{"formula": "amorphous mixed oxide of indium, gallium and zinc in the atomic proportions 5:1:3", "case": "O atom (bonded to 4 In; 3.60 Å from the defect) at an O vacancy (charge +2; the missing O was bonded to 3 In; nearest metals In at 2.3 Å, In at 2.6 Å, In at 2.6 Å, Zn at 2.9 Å and In at 2.9 Å)", "xc": "DFT-r2SCAN", "remark": "not checked against measurements; a learned potential made the glass; without the cell's charged background, about 0.2 eV higher per unit of positive charge; with the core hole its sign may differ", "initial-state oxygen 1s core-electron binding energy minus its mean value in the film without defects [eV]": 0.17, "initial-state oxygen 1s core-electron binding energy minus that of the same atom without the defect [eV]": 0.11}
{"formula": "amorphous mixed oxide of indium, gallium and zinc in the atomic proportions 1:1:2", "case": "O atom (bonded to 2 Ga and 1 Zn; 2.60 Å from the defect) at an O vacancy (charge 0; the missing O was bonded to 2 In and 1 Ga; nearest metals In at 2.0 Å, In at 2.4 Å, Ga at 2.6 Å, Zn at 3.1 Å and In at 3.8 Å)", "xc": "DFT-r2SCAN", "remark": "not checked against measurements; a learned potential made the glass; with the core hole its sign may differ", "initial-state oxygen 1s core-electron binding energy minus its mean value in the film without defects [eV]": 0.55, "initial-state oxygen 1s core-electron binding energy minus that of the same atom without the defect [eV]": 0.34}
{"formula": "low-density non-crystalline InGaZnO4 (mass density 4.75 g/cm³)", "case": "O atom (of a hydroxyl; neighbours Ga at 2.04 Å (which has 5 O), In at 2.26 Å (5 O), In at 2.42 Å (6 O); H at 0.976 Å; 0.98 Å from the defect) at interstitial H (charge +1; as a hydroxyl; nearest metals Ga at 2.5 Å, In at 2.8 Å, In at 2.9 Å, In at 3.0 Å and In at 3.0 Å)", "xc": "DFT-r2SCAN", "remark": "not checked against measurements; a learned potential made the glass; includes a lasting rearrangement of the glass; without the cell's charged background, about 0.2 eV higher per unit of positive charge; with the core hole its sign may differ", "initial-state oxygen 1s core-electron binding energy minus its mean value in the film without defects [eV]": 0.72, "initial-state oxygen 1s core-electron binding energy minus that of the same atom without the defect [eV]": 1.09}
{"formula": "amorphous mixed oxide of indium, gallium and zinc in the atomic proportions 2:1:1", "case": "O atom (bonded to 2 In and 1 Zn; 3.16 Å from the defect) at an O vacancy holding two H (charge 0; as two H on metals; the missing O was bonded to 4 In; nearest metals In at 1.9 Å, In at 2.4 Å, In at 2.6 Å, In at 3.5 Å and In at 3.6 Å)", "xc": "DFT-r2SCAN", "remark": "not checked against measurements; a learned potential made the glass; includes a lasting rearrangement of the glass; with the core hole its sign may differ", "initial-state oxygen 1s core-electron binding energy minus its mean value in the film without defects [eV]": -0.22, "initial-state oxygen 1s core-electron binding energy minus that of the same atom without the defect [eV]": 0.06}
{"formula": "In-Zn-O in the amorphous phase (In:Zn at. ratio 1:1)", "case": "O atom (bonded to 1 In and 2 Zn; 3.95 Å from the defect) at interstitial H (charge -1; as a hydroxyl; nearest metals Zn at 2.7 Å, In at 2.7 Å, In at 2.8 Å, Zn at 2.8 Å and In at 3.0 Å)", "xc": "DFT-r2SCAN", "remark": "not checked against measurements; a learned potential made the glass; it may ionize in a larger cell; metals trap two of the electrons, and in HSE06 such forms are almost never as stable as charge +1; includes a lasting rearrangement of the glass; without the cell's charged background, about 0.2 eV higher per unit of positive charge; with the core hole its sign may differ", "initial-state oxygen 1s core-electron binding energy minus its mean value in the film without defects [eV]": -0.37, "initial-state oxygen 1s core-electron binding energy minus that of the same atom without the defect [eV]": 0.14}
{"formula": "amorphous In-Ga-Zn oxide (In:Ga:Zn = 2:1:3)", "case": "O atom (bonded to 1 In, 1 Ga and 1 Zn; 3.83 Å from the defect) at interstitial H (charge -1; as a hydroxyl; nearest metals Zn at 2.4 Å, Zn at 2.6 Å, In at 2.7 Å, In at 2.7 Å and Zn at 2.8 Å)", "xc": "DFT-r2SCAN", "remark": "not checked against measurements; a learned potential made the glass; it may ionize in a larger cell; metals trap two of the electrons, and in HSE06 such forms are almost never as stable as charge +1; includes a lasting rearrangement of the glass; without the cell's charged background, about 0.2 eV higher per unit of positive charge; with the core hole its sign may differ", "initial-state oxygen 1s core-electron binding energy minus its mean value in the film without defects [eV]": 0.12, "initial-state oxygen 1s core-electron binding energy minus that of the same atom without the defect [eV]": -0.07}
{"formula": "In-Zn-O in the amorphous phase (In:Zn at. ratio 1:3)", "case": "O atom (neighbours Zn at 1.90 Å (which has 4 O), Zn at 1.93 Å (4 O), In at 2.08 Å (5 O); 2.77 Å from the defect) at an O vacancy holding two H (charge 0; as two H on metals; the missing O was bonded to 1 In and 3 Zn; nearest metals Zn at 1.9 Å, Zn at 2.1 Å, Zn at 2.2 Å, In at 2.3 Å and Zn at 3.0 Å)", "xc": "DFT-r2SCAN", "remark": "not checked against measurements; a learned potential made the glass; with the core hole its sign may differ", "initial-state oxygen 1s core-electron binding energy minus its mean value in the film without defects [eV]": -0.33, "initial-state oxygen 1s core-electron binding energy minus that of the same atom without the defect [eV]": 0.20}
{"formula": "In-Zn-O in the amorphous phase (In:Zn at. ratio 2:1)", "case": "O atom (bonded to 1 In and 3 Zn; 3.36 Å from the defect) at interstitial H (charge -1; as H on metal; nearest metals Zn at 1.6 Å, Zn at 1.7 Å, In at 3.0 Å, Zn at 3.3 Å and In at 3.4 Å)", "xc": "DFT-r2SCAN", "remark": "not checked against measurements; a learned potential made the glass; usually not the lowest form at this charge; without the cell's charged background, about 0.2 eV higher per unit of positive charge; with the core hole its sign may differ", "initial-state oxygen 1s core-electron binding energy minus its mean value in the film without defects [eV]": -0.25, "initial-state oxygen 1s core-electron binding energy minus that of the same atom without the defect [eV]": -0.01}
{"formula": "In-Ga-O in the amorphous phase (In:Ga at. ratio 1:2)", "case": "O atom (bonded to 2 In and 2 Ga; to 2 In and 1 Ga without the defect; 3.99 Å from the defect) at an O vacancy holding two H (charge +2; as one H on metal and a hydroxyl; the missing O was bonded to 1 In and 2 Ga; nearest metals Ga at 1.8 Å, In at 2.1 Å, Ga at 2.2 Å, In at 3.3 Å and Ga at 3.6 Å)", "xc": "DFT-r2SCAN", "remark": "not checked against measurements; a learned potential made the glass; the structure isn't a minimum in HSE06; without the cell's charged background, about 0.2 eV higher per unit of positive charge; with the core hole its sign may differ", "initial-state oxygen 1s core-electron binding energy minus its mean value in the film without defects [eV]": -0.13, "initial-state oxygen 1s core-electron binding energy minus that of the same atom without the defect [eV]": 0.99}
{"formula": "amorphous mixed oxide of indium, gallium and zinc in the atomic proportions 3:1:1", "case": "O atom (bonded to 2 In and 1 Zn; 2.52 Å from the defect) at interstitial H (charge -1; as H on metal; nearest metals Zn at 1.7 Å, In at 1.9 Å, Zn at 2.3 Å, In at 2.7 Å and In at 3.3 Å)", "xc": "DFT-r2SCAN", "remark": "not checked against measurements; a learned potential made the glass; usually not the lowest form at this charge; includes a lasting rearrangement of the glass; without the cell's charged background, about 0.2 eV higher per unit of positive charge; with the core hole its sign may differ", "initial-state oxygen 1s core-electron binding energy minus its mean value in the film without defects [eV]": -0.21, "initial-state oxygen 1s core-electron binding energy minus that of the same atom without the defect [eV]": -0.16}
{"formula": "Ga2O3 in the amorphous state", "case": "O atom (bonded to 3 Ga; 3.12 Å from the defect) at an O vacancy holding one H (charge +1; as H on metal; the missing O was bonded to 4 Ga; nearest metals Ga at 1.8 Å, Ga at 2.1 Å, Ga at 2.2 Å, Ga at 2.3 Å and Ga at 3.4 Å)", "xc": "DFT-r2SCAN", "remark": "not checked against measurements; a learned potential made the glass; without the cell's charged background, about 0.2 eV higher per unit of positive charge; with the core hole its sign may differ", "initial-state oxygen 1s core-electron binding energy minus its mean value in the film without defects [eV]": 0.25, "initial-state oxygen 1s core-electron binding energy minus that of the same atom without the defect [eV]": 0.20}
{"formula": "In-Ga-O in the amorphous phase (In:Ga at. ratio 2:1)", "case": "O atom (bonded to 3 In and 1 Ga; 2.35 Å from the defect) at an O vacancy (charge +2; the missing O was bonded to 3 In and 1 Ga; nearest metals In at 2.1 Å, Ga at 2.1 Å, In at 2.4 Å, In at 2.7 Å and Ga at 3.1 Å)", "xc": "DFT-r2SCAN", "remark": "not checked against measurements; a learned potential made the glass; without the cell's charged background, about 0.2 eV higher per unit of positive charge; with the core hole its sign may differ", "initial-state oxygen 1s core-electron binding energy minus its mean value in the film without defects [eV]": 0.52, "initial-state oxygen 1s core-electron binding energy minus that of the same atom without the defect [eV]": 0.61}